| Crystal | Symmetry | Theory | Thermal expansion coefficient along the c axis at room temperature from a machine-learned potential [10⁻⁶/K] |
|---|---|---|---|
| C5HfW4 | No. 166 | a learned potential, quasi-harmonic to first order, on a structure that the potential relaxed and DFT didn't | 3.3 |
| SrYMgZr2N5 | R3m | a learned potential, quasi-harmonic to first order, on a structure that the potential relaxed and DFT didn't | 9.5 |